First-principles data

When Cr1 Mo4 Nb3 (P4/mmm) is calculated with DFT-r2SCAN, the ⟨q_Bader⟩(Nb) is 0.58 e, the ⟨q_Bader⟩(Mo) is -0.48 e and the ⟨q_Bader⟩(Cr) is 0.17 e.
We ran DFT-r2SCAN on Ca1 Pd1 Zn4 (F-43m) and found that its ⟨q_Bader⟩(Ca) is 1.32 e, its ⟨q_Bader⟩(Pd) is -0.74 e and its ⟨q_Bader⟩(Zn) is -0.14 e.
When protoenstatite (MgSiO3) is calculated with DFT-r2SCAN, the ⟨q_Bader⟩(Mg) is 1.77 e, the ⟨q_Bader⟩(Si) is 3.33 e and the ⟨q_Bader⟩(O) is -1.70 e.
We ran DFT-r2SCAN on Cu2 Rh7 Y3 (R-3m) and found that its ⟨q_Bader⟩(Y) is 1.73 e, its ⟨q_Bader⟩(Rh) is -0.72 e and its ⟨q_Bader⟩(Cu) is -0.09 e.
When Ga1 O1 P1 Se3 (P1) is calculated with DFT-r2SCAN, the ⟨q_Bader⟩(Ga) is 1.28 e, the ⟨q_Bader⟩(P) is 1.45 e, the ⟨q_Bader⟩(O) is -1.46 e and the ⟨q_Bader⟩(Se) is -0.42 e.
When Ca1 O12 P3 Ti1 W1 (Cc) is calculated with r²SCAN+U, the ⟨q_Bader⟩(Ca) is 1.69 e, the ⟨q_Bader⟩(Ti) is 2.18 e, the ⟨q_Bader⟩(W) is 2.66 e, the ⟨q_Bader⟩(P) is 3.91 e and the ⟨q_Bader⟩(O) is -1.52 e.
When Cu1 Hf3 Si3 (C2/m) is calculated with DFT-r2SCAN, the ⟨q_Bader⟩(Hf) is 1.40 e, the ⟨q_Bader⟩(Cu) is -0.71 e and the ⟨q_Bader⟩(Si) is -1.16 e.
We ran DFT-r2SCAN on BaLaIn (P4/nmm) and found that its ⟨q_Bader⟩(Ba) is 1.08 e, its ⟨q_Bader⟩(La) is 0.94 e and its ⟨q_Bader⟩(In) is -2.03 e.
When Al2 Se1 Th2 (R-3m) is calculated with r²SCAN+rVV10, the ⟨q_Bader⟩(Th) is 1.53 e and the ⟨q_Bader⟩(Se) is -1.45 e.
We ran r²SCAN+U on Mn2OF2 (C2/c) and found that its ⟨q_Bader⟩(Mn) is 1.56 e, its ⟨q_Bader⟩(O) is -1.41 e and its ⟨q_Bader⟩(F) is -0.86 e.
We ran DFT-r2SCAN on In5 Pd1 Sc1 (P4/mmm) and found that its ⟨q_Bader⟩(Sc) is 1.39 e, its ⟨q_Bader⟩(Pd) is -0.86 e and its ⟨q_Bader⟩(In) is -0.11 e.
We ran r²SCAN+U on Cl9 Mg2 Pu1 Rb3 (P-3m1) and found that its ⟨q_Bader⟩(Rb) is 0.89 e, its ⟨q_Bader⟩(Mg) is 1.75 e, its ⟨q_Bader⟩(Pu) is 1.56 e and its ⟨q_Bader⟩(Cl) is -0.86 e.
We ran DFT-r2SCAN on Ga3 Zn1 Zr2 (R-3m) and found that its ⟨q_Bader⟩(Zr) is 1.07 e, its ⟨q_Bader⟩(Zn) is -0.41 e and its ⟨q_Bader⟩(Ga) is -0.58 e.
We ran DFT-r2SCAN on B1 Fe2 Ga2 Y1 (P4/mmm) and found that its ⟨q_Bader⟩(Y) is 1.68 e, its ⟨q_Bader⟩(Fe) is 0.04 e, its ⟨q_Bader⟩(Ga) is -0.46 e and its ⟨q_Bader⟩(B) is -0.85 e.
When Al2 Au8 Zn1 (P-1) is calculated with DFT-r2SCAN, the ⟨q_Bader⟩(Au) is -0.59 e, the ⟨q_Bader⟩(Zn) is 0.68 e and the ⟨q_Bader⟩(Al) is 2.02 e.
When Ga1 Pd1 Y2 (Amm2) is calculated with DFT-r2SCAN, the ⟨q_Bader⟩(Y) is 1.60 e, the ⟨q_Bader⟩(Pd) is -1.77 e and the ⟨q_Bader⟩(Ga) is -1.43 e.
We ran DFT-r2SCAN on Al1 Ir3 Ti2 (Cmmm) and found that its ⟨q_Bader⟩(Ti) is 1.57 e, its ⟨q_Bader⟩(Ir) is -1.76 e and its ⟨q_Bader⟩(Al) is 2.14 e.
When Cr1 Sb5 U3 (P63/mcm) is calculated with DFT-r2SCAN, the ⟨q_Bader⟩(U) is 1.40 e, the ⟨q_Bader⟩(Cr) is 0.74 e and the ⟨q_Bader⟩(Sb) is -0.99 e.
When Al1 B1 Fe1 (Pmma) is calculated with DFT-r2SCAN, the ⟨q_Bader⟩(Fe) is -0.66 e, the ⟨q_Bader⟩(Al) is 2.23 e and the ⟨q_Bader⟩(B) is -1.56 e.
When Ag4 Sn1 Zn1 (P4/mmm) is calculated with DFT-r2SCAN, the ⟨q_Bader⟩(Ag) is -0.10 e, the ⟨q_Bader⟩(Zn) is 0.32 e and the ⟨q_Bader⟩(Sn) is 0.09 e.
When Ge1 Hf1 Zn1 (P4/nmm) is calculated with DFT-r2SCAN, the ⟨q_Bader⟩(Hf) is 1.36 e, the ⟨q_Bader⟩(Zn) is 0.01 e and the ⟨q_Bader⟩(Ge) is -1.37 e.
We ran r²SCAN+U on TiVO4 (Pm) and found that its ⟨q_Bader⟩(Ti) is 2.40 e, its ⟨q_Bader⟩(V) is 2.23 e and its ⟨q_Bader⟩(O) is -1.16 e.
When C26H34Br2N2 (P-1) is calculated with r²SCAN+rVV10, the ⟨q_Bader⟩(C) is 0.05 e, the ⟨q_Bader⟩(H) is 0.03 e, the ⟨q_Bader⟩(N) is -1.08 e and the ⟨q_Bader⟩(Br) is -0.11 e.
We ran r²SCAN+rVV10 on As1 Ge2 Te4 (C2/m) and found that its ⟨q_Bader⟩(Ge) is 0.42 e, its ⟨q_Bader⟩(As) is 0.17 e and its ⟨q_Bader⟩(Te) is -0.25 e.